DFT results

Task: estimate the r2SCAN result for orthorhombic NbVRhPt (Pmmm).
Answer: per-atom electron population of the occupied Nb(4d) states 4.2, DOS-weighted average of E − E$_F$ over occupied Nb 4d states -2.87 eV, per-atom electron population of the occupied V(3d) states 3.8, DOS-weighted average of E − E$_F$ over occupied V 3d states -1.83 eV, per-atom electron population of the occupied Rh(4d) states 8.2 and DOS-weighted average of E − E$_F$ over occupied Rh 4d states -3.12 eV

Task: estimate the r2SCAN result for monoclinic Ag$_3$SbCl$_2$F$_6$ (C2/m).
Answer: per-atom electron population of the occupied Cl(3p) states 5.5, mean energy of the filled chlorine 3p states measured from the valence band edge -2.92 eV, per-atom electron population of the occupied F(2p) states 5.6 and mean energy of the filled fluorine 2p states measured from the valence band edge -5.06 eV

Q: What does r2SCAN give for Ba3Ag2Ga9 (Immm)?
A: The per-atom electron population of the occupied Ga(4p) states is 2.3 and the DOS-weighted average of E − E$_F$ over occupied Ga 4p states is -2.67 eV.

Task: estimate the r2SCAN result for orthorhombic LaMgNiAl (Amm2).
Answer: per-atom electron population of the occupied La(5d) states 2.6, DOS-weighted average of E − E$_F$ over occupied La 5d states -2.28 eV, per-atom electron population of the occupied La(4f) states 0.2, DOS-weighted average of E − E$_F$ over occupied La 4f states -1.60 eV, per-atom electron population of the occupied Ni(3d) states 8.9 and DOS-weighted average of E − E$_F$ over occupied Ni 3d states -2.09 eV

Task: estimate the r2SCAN+rVV10 result for monoclinic RbAuI$_2$Cl$_2$ (P2$_1$/c).
Answer: per-atom electron population of the occupied Rb(4p) states 6.0, mean energy of the filled rubidium 4p states measured from the valence band edge -9.71 eV, per-atom electron population of the occupied Au(5d) states 9.2, mean energy of the filled gold 5d states measured from the valence band edge -4.01 eV, per-atom electron population of the occupied I(5p) states 5.3 and mean energy of the filled iodine 5p states measured from the valence band edge -1.26 eV

Task: estimate the r2SCAN+rVV10 result for monoclinic Hg$_3$ZrS$_2$Cl$_6$ (P2$_1$/c).
Answer: per-atom electron population of the occupied Hg(5d) states 9.9, mean energy of the filled mercury 5d states measured from the valence band edge -5.52 eV, per-atom electron population of the occupied Zr(4d) states 2.4, per-atom electron population of the occupied S(3p) states 4.7, mean energy of the filled sulfur 3p states measured from the valence band edge -2.14 eV and per-atom electron population of the occupied Cl(3p) states 5.5

Task: estimate the r2SCAN result for tetragonal MoAlP (I4mm).
Answer: per-atom electron population of the occupied Mo(4d) states 5.7, DOS-weighted average of E − E$_F$ over occupied Mo 4d states -3.15 eV, per-atom electron population of the occupied Al(3p) states 2.0, per-atom electron population of the occupied P(3p) states 3.4 and DOS-weighted average of E − E$_F$ over occupied P 3p states -5.34 eV

Q: What does r2SCAN+U+rVV10 give for rhombohedral Mn$_3$GeBr$_8$ (R$\bar{3}$m)?
A: The per-atom electron population of the occupied Mn(3d) states is 5.2, the mean energy of the filled manganese 3d states measured from the valence band edge is -3.68 eV, the per-atom electron population of the occupied Ge(4s) states is 2.0, the mean energy of the filled germanium 4s states measured from the valence band edge is -6.10 eV, the per-atom electron population of the occupied Ge(4p) states is 1.7 and the per-atom electron population of the occupied Br(4p) states is 5.5.

Task: estimate the r2SCAN result for La12Rh6In (Im-3).
Answer: per-atom electron population of the occupied La(5d) states 2.1, DOS-weighted average of E − E$_F$ over occupied La 5d states -1.65 eV, per-atom electron population of the occupied La(4f) states 0.2, DOS-weighted average of E − E$_F$ over occupied La 4f states -1.71 eV, per-atom electron population of the occupied Rh(4d) states 8.3 and DOS-weighted average of E − E$_F$ over occupied Rh 4d states -2.53 eV

Task: estimate the r2SCAN result for triclinic GaAl$_2$B$_{28}$ (P1).
Answer: per-atom electron population of the occupied Ga(4s) states 1.1, DOS-weighted average of E − E$_F$ over occupied Ga 4s states -4.15 eV, per-atom electron population of the occupied Ga(4p) states 1.1, DOS-weighted average of E − E$_F$ over occupied Ga 4p states -6.45 eV, per-atom electron population of the occupied Al(3p) states 1.3 and DOS-weighted average of E − E$_F$ over occupied Al 3p states -8.10 eV

Task: estimate the r2SCAN+rVV10 result for orthorhombic CH$_8$BN (Pnma).
Answer: per-atom electron population of the occupied N(2p) states 4.0 and mean energy of the filled nitrogen 2p states measured from the valence band edge -5.53 eV

Task: estimate the r2SCAN result for rhombohedral BaPt$_2$Zn (R$\bar{3}$m).
Answer: per-atom electron population of the occupied Ba(5p) states 6.0, DOS-weighted average of E − E$_F$ over occupied Ba 5p states -13.57 eV, per-atom electron population of the occupied Pt(5d) states 9.3, DOS-weighted average of E − E$_F$ over occupied Pt 5d states -2.87 eV, per-atom electron population of the occupied Zn(3d) states 10 and DOS-weighted average of E − E$_F$ over occupied Zn 3d states -7.20 eV

Q: What does r2SCAN give for monoclinic SrCa$_2$Ni$_2$ (C2/c)?
A: The per-atom electron population of the occupied Ni(3d) states is 9.1 and the DOS-weighted average of E − E$_F$ over occupied Ni 3d states is -1.52 eV.

Q: What does r2SCAN give for BaYAgF6 (P-31c)?
A: The per-atom electron population of the occupied F(2p) states is 5.7 and the mean energy of the filled fluorine 2p states measured from the valence band edge is -3.40 eV.

Task: estimate the r2SCAN result for tetragonal BaNiSn$_2$Ge (I4mm).
Answer: per-atom electron population of the occupied Ba(5p) states 5.9, DOS-weighted average of E − E$_F$ over occupied Ba 5p states -13.60 eV, per-atom electron population of the occupied Ni(3d) states 9.0, DOS-weighted average of E − E$_F$ over occupied Ni 3d states -1.90 eV, per-atom electron population of the occupied Sn(5s) states 1.6 and DOS-weighted average of E − E$_F$ over occupied Sn 5s states -7.18 eV

Task: estimate the r2SCAN result for hexagonal Ba$_2$PdCuP$_2$ (P$\bar{6}$m2).
Answer: per-atom electron population of the occupied Ba(5p) states 6.0, DOS-weighted average of E − E$_F$ over occupied Ba 5p states -13.31 eV, per-atom electron population of the occupied Pd(4d) states 9.4, DOS-weighted average of E − E$_F$ over occupied Pd 4d states -3.01 eV, per-atom electron population of the occupied Cu(3d) states 9.8 and DOS-weighted average of E − E$_F$ over occupied Cu 3d states -2.75 eV

Q: What does r2SCAN give for monoclinic TlAgRuF$_6$ (C2)?
A: The per-atom electron population of the occupied Tl(6s) states is 1.9, the mean energy of the filled thallium 6s states measured from the valence band edge is -3.32 eV, the per-atom electron population of the occupied Tl(6p) states is 0.3, the mean energy of the filled thallium 6p states measured from the valence band edge is -5.00 eV, the per-atom electron population of the occupied Ag(4d) states is 9.9 and the mean energy of the filled silver 4d states measured from the valence band edge is -1.67 eV.

Task: estimate the r2SCAN result for tetragonal Zr$_4$Pt (I4/mmm).
Answer: per-atom electron population of the occupied Zr(4d) states 3.1, DOS-weighted average of E − E$_F$ over occupied Zr 4d states -1.61 eV, per-atom electron population of the occupied Pt(5d) states 8.9 and DOS-weighted average of E − E$_F$ over occupied Pt 5d states -4.12 eV

Q: What does r2SCAN give for monoclinic Cu$_2$PdSe$_3$ (C2/m)?
A: The per-atom electron population of the occupied Cu(3d) states is 9.6, the DOS-weighted average of E − E$_F$ over occupied Cu 3d states is -2.83 eV, the per-atom electron population of the occupied Pd(4d) states is 8.9, the DOS-weighted average of E − E$_F$ over occupied Pd 4d states is -3.43 eV, the per-atom electron population of the occupied Se(4p) states is 4.5 and the DOS-weighted average of E − E$_F$ over occupied Se 4p states is -3.58 eV.

Q: What does r2SCAN give for Zr6BiSb (Pm-3)?
A: The per-atom electron population of the occupied Zr(4d) states is 3.2, the DOS-weighted average of E − E$_F$ over occupied Zr 4d states is -1.49 eV, the per-atom electron population of the occupied Bi(6s) states is 1.5, the DOS-weighted average of E − E$_F$ over occupied Bi 6s states is -11.88 eV, the per-atom electron population of the occupied Bi(6p) states is 3.5 and the DOS-weighted average of E − E$_F$ over occupied Bi 6p states is -3.77 eV.

Q: What does r2SCAN give for orthorhombic CaPtGa$_3$ (Cmcm)?
A: The per-atom electron population of the occupied Pt(5d) states is 9.1, the DOS-weighted average of E − E$_F$ over occupied Pt 5d states is -3.70 eV, the per-atom electron population of the occupied Ga(4s) states is 1.1, the DOS-weighted average of E − E$_F$ over occupied Ga 4s states is -6.61 eV, the per-atom electron population of the occupied Ga(4p) states is 2.3 and the DOS-weighted average of E − E$_F$ over occupied Ga 4p states is -3.48 eV.

Q: What does r2SCAN give for orthorhombic Ti$_2$Pt$_8$Ge (Immm)?
A: The per-atom electron population of the occupied Ti(3d) states is 2.7, the DOS-weighted average of E − E$_F$ over occupied Ti 3d states is -2.83 eV, the per-atom electron population of the occupied Pt(5d) states is 9.0, the DOS-weighted average of E − E$_F$ over occupied Pt 5d states is -3.65 eV, the per-atom electron population of the occupied Ge(4s) states is 1.4 and the DOS-weighted average of E − E$_F$ over occupied Ge 4s states is -10.32 eV.

Task: estimate the r2SCAN result for hexagonal EuAu$_5$ (P6/mmm).
Answer: per-atom electron population of the occupied Eu(5d) states 1.5, DOS-weighted average of E − E$_F$ over occupied Eu 5d states -3.94 eV, per-atom electron population of the occupied Eu(4f) states 6.9, DOS-weighted average of E − E$_F$ over occupied Eu 4f states -0.33 eV, per-atom electron population of the occupied Au(5d) states 9.7 and DOS-weighted average of E − E$_F$ over occupied Au 5d states -4.69 eV

Q: What does r2SCAN give for double perovskite Gd$_2$ZnTiO$_6$?
A: The per-atom electron population of the occupied Gd(5d) states is 1.2, the mean energy of the filled gadolinium 5d states measured from the valence band edge is -2.79 eV, the per-atom electron population of the occupied Gd(4f) states is 7.1, the mean energy of the filled gadolinium 4f states measured from the valence band edge is -2.44 eV, the per-atom electron population of the occupied Zn(3d) states is 9.9 and the mean energy of the filled zinc 3d states measured from the valence band edge is -4.23 eV.

Q: What does r2SCAN give for monoclinic Tl$_2$RhF$_8$ (C2/m)?
A: The per-atom electron population of the occupied Tl(6s) states is 1.0, the DOS-weighted average of E − E$_F$ over occupied Tl 6s states is -5.25 eV, the per-atom electron population of the occupied Tl(6p) states is 0.5, the DOS-weighted average of E − E$_F$ over occupied Tl 6p states is -5.67 eV, the per-atom electron population of the occupied Rh(4d) states is 7.0 and the DOS-weighted average of E − E$_F$ over occupied Rh 4d states is -2.71 eV.

Q: What does r2SCAN give for orthorhombic BaRhIn$_2$ (Cmcm)?
A: The per-atom electron population of the occupied Ba(5p) states is 5.9, the DOS-weighted average of E − E$_F$ over occupied Ba 5p states is -13.67 eV, the per-atom electron population of the occupied Rh(4d) states is 8.6, the DOS-weighted average of E − E$_F$ over occupied Rh 4d states is -1.91 eV, the per-atom electron population of the occupied In(5s) states is 1.3 and the DOS-weighted average of E − E$_F$ over occupied In 5s states is -5.59 eV.

Q: What does r2SCAN give for Ba6In2P (P21/c)?
A: The per-atom electron population of the occupied P(3p) states is 5.0 and the DOS-weighted average of E − E$_F$ over occupied P 3p states is -1.99 eV.

Task: estimate the r2SCAN+U result for trigonal CoMnWO$_6$ (P$\bar{3}$1c).
Answer: per-atom electron population of the occupied O(2p) states 4.9 and mean energy of the filled oxygen 2p states measured from the valence band edge -3.33 eV

Task: estimate the r2SCAN result for tetragonal YbFe$_2$Ge$_2$ (I4/mmm).
Answer: per-atom electron population of the occupied Yb(5d) states 2.1, DOS-weighted average of E − E$_F$ over occupied Yb 5d states -4.00 eV, per-atom electron population of the occupied Yb(4f) states 13.7, DOS-weighted average of E − E$_F$ over occupied Yb 4f states -0.35 eV, per-atom electron population of the occupied Fe(3d) states 6.7 and DOS-weighted average of E − E$_F$ over occupied Fe 3d states -2.71 eV

Q: What does r2SCAN give for monoclinic Au$_6$Sn$_2$Si (P2$_1$/c)?
A: The per-atom electron population of the occupied Si(3p) states is 3.0 and the DOS-weighted average of E − E$_F$ over occupied Si 3p states is -4.65 eV.

Task: estimate the r2SCAN+rVV10 result for monoclinic Rb$_2$CaPaS$_4$ (P2/m).
Answer: per-atom electron population of the occupied Rb(4p) states 6.0, mean energy of the filled rubidium 4p states measured from the valence band edge -12.05 eV, per-atom electron population of the occupied Pa(6d) states 2.4, per-atom electron population of the occupied Pa(5f) states 1.8, mean energy of the filled protactinium 5f states measured from the valence band edge -1.21 eV and per-atom electron population of the occupied S(3p) states 4.9

Q: What does r2SCAN give for tetragonal Zn$_3$Ga$_2$Cr$_{12}$Se$_{24}$ (I$\bar{4}$m2)?
A: The per-atom electron population of the occupied Zn(3d) states is 10, the mean energy of the filled zinc 3d states measured from the valence band edge is -7.15 eV, the per-atom electron population of the occupied Ga(4s) states is 1.1, the mean energy of the filled gallium 4s states measured from the valence band edge is -7.74 eV, the per-atom electron population of the occupied Ga(4p) states is 1.7 and the per-atom electron population of the occupied Cr(3d) states is 4.7.